Computed values

Cu2In3 (P-3m1), Sn substitutional on In (Sn(In)) (11-fold site), 1 out of 18 by PET-OMat-S (machine-learned potential) -> substitution energy 0.1 eV